We ran transition-state theory on rev-vdW-DF2//r²SCAN+rVV10 on the reaction SiCl2(g) + H* → SiHCl2* (insertion in a surface bond) at a surface Ge atom on Ge(111) surface with H termination (1.25 nm² surface cell) (remark: not checked against measurements) and found that its log rate (base 10, s⁻¹ per free site) with the gas at 1 Torr as the initial state, at 300 °C is 0.2, its log rate (base 10, s⁻¹ per free site) with the gas at 1 Torr as the initial state, at 400 °C is 0.4, its log rate (base 10, s⁻¹ per free site) with the gas at 1 Torr as the initial state, at 500 °C is 0.6, its common logarithm of the rate constant in s⁻¹ for the adsorbed reactant to cross the barrier at 300 °C is 7.4, its common logarithm of the rate constant in s⁻¹ for the adsorbed reactant to cross the barrier at 400 °C is 8.1 and its common logarithm of the rate constant in s⁻¹ for the adsorbed reactant to cross the barrier at 500 °C is 8.6.

We ran rev-vdW-DF2 with HSE06 band edges on a gallium-on-indium substitution (Ga$_{\mathrm{In}}$) in cubic ordered In$_{0.25}$Al$_{0.75}$P [P$\bar{4}$3m, cubic] (atomically ordered alloy, each species in equilibrium with its pure elemental phase) (remark: not checked against measurements) and found that its formation energy ΔE$_f$ with the Fermi level at the center of the bandgap is -0.53 eV and its energetically most favorable charge state, Fermi level halfway between VBM and CBM is 0.00 e.

When atomic N on N-precovered Ir(111) (3.9 N/nm²) (surface cell area 1.03 nm²) is calculated with RPBE//rev-vdW-DF2 (remark: the same calculation in rev-vdW-DF2 missed its lab check on clean surfaces), the formation energy referenced to gas-phase NH$_3$ and H$_2$ is 1.38 eV and the ΔΔE_ads vs. clean surface (positive = weaker binding) is 0.47 eV.

When the reactant-side complex in the gas-phase protolytic ligand exchange GaF3 + (CH3)2NNH2 → Ga(CH3N(CH3)NH)F2 + HF (singlet) is calculated with ωB97X-D3(BJ), the H–F separation for the bond created by the reaction is 2.58 angstrom and the Mayer bond order of the H–F bond formed in the reaction is 0.00.

We ran G0W0@ωB97X-D3(BJ)//ωB97X-D3(BJ) on gaseous AsPhCl2 (name: dichloro(phenyl)arsine) (remark: not checked against measurements) and found that its ionization energy of occupied level 16, counted from the highest, degenerate levels grouped is 20.1 eV, its ionization energy of occupied level 17, counted from the highest, degenerate levels grouped is 20.4 eV, its ionization energy of occupied level 18, counted from the highest, degenerate levels grouped is 24.0 eV, its ionization energy of occupied level 19, counted from the highest, degenerate levels grouped is 24.7 eV, its ionization energy of occupied level 20, counted from the highest, degenerate levels grouped is 25.9 eV and its ionization energy of occupied level 21, counted from the highest, degenerate levels grouped is 26.9 eV.

We ran LC-ωPBE-D3(BJ)/SMD//B3LYP-D4 on the HF-mediated splitting of the Ti–O bond in the TiF$_3$-OSi(OH)$_3$ cluster model of titanium silicate in aqueous media (3 extra explicit H2O, [etchant] = 1 M, incoming ligand coordinates to the metal first) (remark: this method missed its lab check; in ωB97M-V/SMD it lies below a neighboring minimum, so is no barrier from that side; includes the metal's uptake of water; the metal may hold too few waters; forms with a further bridge, which can be much lower, were left out) and found that its Gibbs free energy of the second transition state (H transfer) relative to the separated reactants at 25 °C is -33.7 kJ mol⁻¹.

When Ga on Zr's site next to Ga on Zr's site in monoclinic ZrO2 [P21/c] (charge 0) is calculated with DFT (r2SCAN), the q$_{Bader}$(O) for one atom 5.2 Å from the defect center is -1.31 e.

We ran PBEsol on HSE06 geometries on a tungsten-on-titanium substitution (W$_{\mathrm{Ti}}$) in rutile (TiO$_2$) (charge 0, spin 1, about Cs symmetry, nucleus: Ti with 6 O at 1.93 to 2.00 Å, 3.56 Å from the atom with the most spin) and found that its Voronoi atomic spin population ρ is 0.093 electrons.

We ran DD-r²SCAN on a chromium-on-gallium substitution (Cr$_{\mathrm{Ga}}$) in GaSb (overall spin moment 3 μB when the defect charge is 0, 4 μB when it is -1) (remark: may be a broken-symmetry spin state; such values missed their lab check) and found that its FWHM at 0 K of the luminescence from electron capture by a centre of charge 0 is 0.06 eV and its 0 K emission peak width (FWHM) for capture of a VBM hole by the -1 charge state is 0.06 eV.

We ran HSE06 on r²SCAN geometries on a Ga atom (bonded to 5 O at 1.83 to 2.02 Å) in amorphous In-Ga-O with In:Ga = 1:5 (defect-free quenched configuration #3) (remark: such values missed their lab check; a learned potential made the glass) and found that its NQCC C_Q for Ga-71 is -15.4 MHz.

When a vacant arsenic site near the boundary between the Al$_2$O$_3$ overlayer and indium-terminated InAs(001) (8.2 Å into the InAs from interface 2, the lower cation-terminated (001) face of InAs against Al2O3, at a site bonded to 4 In) is calculated with hybrid DFT (HSE06) (remark: one site in one model; this method missed its lab check), the effective correlation energy U_eff at charge state +2 is -0.59 eV, the effective correlation energy U_eff at charge state +1 is 1.04 eV and the effective correlation energy U_eff at charge state 0 is -0.21 eV.

When the reaction H2(g) + Cl* → H* + HCl(g) (exchange with a surface group; the molecule's H atom bonds to the surface group's Cl atom, and the rest of the molecule stays on the surface) at a surface Al atom on otherwise clean AlSb(110) (a neighbouring Sb bears H, 1.61 nm² cell) is calculated with HSE06-D3(BJ)//r²SCAN+rVV10 (remark: not checked against measurements), the activation barrier from the start of the path is 1.83 eV, the apparent activation energy (TS relative to the separated reactants) is 1.68 eV and the E$_a$,overall incl. desorption (largest energy increase from any state to a later one) is 1.83 eV.

We ran PBEsol at r²SCAN's lattice on N on O's site next to interstitial H in rutile GeO2 [P42/mnm] (charge 0, Cs symmetry, local vibrational mode: the 3rd highest of 3, a bend or wag of H across its bond to N) and found that its harmonic frequency ω is 1030 cm⁻¹.

When the reaction Al(acac)I* → Al(acac)* + I* on Al/Cu-terminated η2-CuAl(001) (axes b < c < a) (acac: acetylacetonate) is calculated with r²SCAN+rVV10//rev-vdW-DF2 (remark: the same calculation in rev-vdW-DF2 missed its lab check; the top lies below the separated reactants or products), the activation energy from the adsorbed reactant is 0.58 eV.

We ran hybrid DFT (HSE06) on a defect pair of a sulfur-on-oxygen substitution and a strontium-on-hafnium substitution (S$_{\mathrm{O}}$–Sr$_{\mathrm{Hf}}$) in monoclinic HfO$_2$ (charge -1, spin 1/2, on the O site with 3 Hf at a mean 2.08 Å, about C1 symmetry, nucleus: Sr with 6 O at 2.27 to 2.47 Å and 1 S at 2.92 Å, part of the defect, 2.92 Å from the atom with the most spin) (remark: this charge is never the stable one) and found that its ⁸⁷Sr QCC (eQV_zz/h) is 67.7 MHz, its electric field gradient asymmetry parameter is 0.51, its Voronoi atomic spin population ρ is 0.019 electrons, its PAW-sphere s spin population of the atom is 0.002 electrons, its net p-electron spin within the atom's projector augmented-wave sphere is 0.004 electrons and its d-orbital spin population in the atom's PAW sphere is 0.009 electrons.

When the reaction Si3H8* + F* → SiH3SiH2SiH2* + HF* on Si-terminated IrSi(011) (axes b < a < c) precovered with 5.1 F per nm² (surface cell area 1.57 nm²) is calculated with harmonic transition-state theory on r²SCAN+rVV10//rev-vdW-DF2 (remark: the same calculation in rev-vdW-DF2 missed its lab check on clean surfaces' barriers; the barrier may be too high, as the path starts above the reactants' lowest state; the layer rearranges into a higher form than its reference, and a lower one may exist; only an estimate, as no saddle converged; further bonds break past the saddle), the log10 of the backward rate constant in site⁻¹ s⁻¹ at 300 °C and unit coverages is -4.9.